Simulation summary

DD-PBE0 on HSE06 geometries predicts that the copper–nitrogen complex (Cu_i–N_O) in monoclinic HfO2 (charge +1, spin 1/2, on the O site with 3 Hf at a mean 2.08 Å, about C1 symmetry, nucleus: Hf with 7 O at 2.04 to 2.23 Å and 1 Cu at 2.54 Å, 2.54 Å from the atom with the most spin) (remark: hardly checked against measurements for such a metal; the isotropic part lacks core polarization) has a ¹⁷⁷Hf isotropic hyperfine parameter a_iso of -5.17 MHz and an axial part (A∥ − A_iso)/2 of the ¹⁷⁷Hf hyperfine tensor of -0.29 MHz. HSE06 gives Ti on Hf's site next to interstitial H in HfZrO4 (space group Pc) (polar orthorhombic phase, Hf and Zr in alternate (001) planes, charge -3, spin 1, about C1 symmetry, nucleus: Hf with 7 O at 2.04 to 2.28 Å, 3.53 Å from the atom with the most spin) (remark: hardly checked against measurements for such a metal; the isotropic part lacks core polarization) a ¹⁷⁷Hf isotropic hyperfine parameter a_iso of 2.37 MHz and an axial part (A∥ − A_iso)/2 of the ¹⁷⁷Hf hyperfine tensor of 0.13 MHz. HSE06 gives the silicon–boron complex (SiHf–BSi) in hafnon (HfSiO4) (charge 0, spin 1/2, about C1 symmetry, nucleus: Hf with 8 O at 2.00 to 2.49 Å, 2.49 Å from the atom with the most spin) (remark: a lower, rearranged state exists; the isotropic part lacks core polarization) a ¹⁷⁷Hf isotropic hyperfine parameter a_iso of -12.5 MHz and an axial part (A∥ − A_iso)/2 of the ¹⁷⁷Hf hyperfine tensor of -0.57 MHz.